Q: What does r2SCAN+rVV10 give for InZr3F13 (P-3m1)?
A: The volume per atom is 14.4 Å3/atom.

Q: What does r2SCAN+rVV10 give for Bi₂InTe₃ (I4/mmm)?
A: The volume per atom is 32.3 Å3/atom.

Q: What does r2SCAN+rVV10 give for Sn₂Ge₂Sb₅ (R3̄m)?
A: The volume per atom is 29.9 Å3/atom.

Task: estimate the DFT (r2SCAN) result for gadolinium aluminum garnet (Gd₃Al₅O₁₂).
Answer: volume per atom 11.1 Å3/atom

Task: estimate the DFT (r2SCAN) result for InNbO₃ (P2₁/c) (no spin).
Answer: volume per atom 14.5 Å3/atom

Task: estimate the r2SCAN+U result for Co₂GaF₇ (P6₃/mmc).
Answer: volume per atom 12.3 Å3/atom

Q: What does r2SCAN+rVV10 give for Al₂SnAs₂ (R3̄m)?
A: The volume per atom is 23.5 Å3/atom.

Task: estimate the DFT (r2SCAN) result for P₂SeS₄ (C2/c).
Answer: volume per atom 27.1 Å3/atom

Task: estimate the DFT-PBEsol result for NiPd₂ (Immm).
Answer: volume per atom 13.3 Å3/atom

Task: estimate the r2SCAN+rVV10 result for ordered GaSb₀.₅As₁.₅ (P3m1).
Answer: volume per atom 23.5 Å3/atom

Q: What does r2SCAN+rVV10 give for RuIrTaSe₆ (Cm)?
A: The volume per atom is 19.8 Å3/atom.

Q: What does DFT (r2SCAN) give for ScCr₂Co (P4mm)?
A: The volume per atom is 14.3 Å3/atom.

Q: What does DFT (r2SCAN) give for ZnGa₂TiO₆ (Cm)?
A: The volume per atom is 10.6 Å3/atom.

Q: What does DFT (r2SCAN) give for Ca₃LaGaSb₄ (C2/m)?
A: The volume per atom is 31.1 Å3/atom.

Q: What does r2SCAN+rVV10 give for ZrCoNi₂P (Pmma)?
A: The volume per atom is 13.0 Å3/atom.

Task: estimate the DFT (r2SCAN) result for LaNi₃Tc₄O₁₂ (Im3̄).
Answer: volume per atom 10.8 Å3/atom

Task: estimate the r2SCAN+rVV10 result for Ti₃Cu₃Sb₄ (P3m1).
Answer: volume per atom 19.6 Å3/atom

Task: estimate the DFT (r2SCAN) result for ordered PbZr₀.₅Ti₀.₅O₃ (P4mm).
Answer: volume per atom 13.8 Å3/atom

Task: estimate the DFT (r2SCAN) result for CuCd2AuS4 (Cmmm).
Answer: volume per atom 19.3 Å3/atom

Task: estimate the DFT-PBEsol result for Nb₃N₂ (C2/m).
Answer: volume per atom 12.1 Å3/atom

Task: estimate the r2SCAN+U result for AlRuO₄ (P2/c).
Answer: volume per atom 9.6 Å3/atom

Q: What does DFT (r2SCAN) give for AuGaSiF₆ (P2)?
A: The volume per atom is 16.1 Å3/atom.

Task: estimate the r2SCAN+rVV10 result for PdIn₂GeTe₅ (P2₁).
Answer: volume per atom 31.5 Å3/atom

Task: estimate the DFT (r2SCAN) result for CdGa₂O₂ (P2₁/c).
Answer: volume per atom 15.8 Å3/atom